{"compound": "amorphous 75.8TiO2·24.2Nb2O5", "method": "r2SCAN+rVV10", "remark": "a learned potential made the glass; this method failed its lab check; its conductivities tend to be low", "AF thermal conductivity at 600 K [W/(m K)]": 1.18}
{"compound": "amorphous As39S40Se21", "method": "r2SCAN+rVV10", "remark": "a learned potential made the glass; this method failed its lab check; its conductivities tend to be low", "AF thermal conductivity at 100 K [W/(m K)]": 0.140, "AF thermal conductivity at 150 K [W/(m K)]": 0.151, "AF thermal conductivity at 200 K [W/(m K)]": 0.157, "AF thermal conductivity at 250 K [W/(m K)]": 0.160, "AF thermal conductivity at 400 K [W/(m K)]": 0.164, "AF thermal conductivity at 500 K [W/(m K)]": 0.165}
{"compound": "amorphous Si72Ca17Y11 oxynitride with 59% N", "method": "r2SCAN+rVV10", "remark": "a learned potential made the glass; this method failed its lab check; its conductivities tend to be low", "AF thermal conductivity at 600 K [W/(m K)]": 1.18}
{"compound": "amorphous 93.6ZrO2·6.4Y2O3", "method": "r2SCAN+rVV10", "remark": "a learned potential made the glass; this method failed its lab check; its conductivities tend to be low", "AF thermal conductivity at 100 K [W/(m K)]": 0.516, "AF thermal conductivity at 150 K [W/(m K)]": 0.740, "AF thermal conductivity at 200 K [W/(m K)]": 0.897, "AF thermal conductivity at 250 K [W/(m K)]": 1.00, "AF thermal conductivity at 400 K [W/(m K)]": 1.17, "AF thermal conductivity at 500 K [W/(m K)]": 1.22}